{"formula": "Fe₃Sb", "sg": "P6₃/mmc", "xc": "r2SCAN", "average volume per atom [Å³ per atom]": 14.4}
{"formula": "Ti₂MoCo₄Al", "sg": "P4/mmm", "xc": "r2SCAN", "maximum on-site magnetic moment [μB]": 1.39, "net magnetization [T]": 0.56, "abs(P(E_F)) [%]": 89, "FM stabilisation energy against the most favourable competing order [meV per magnetic atom]": 47}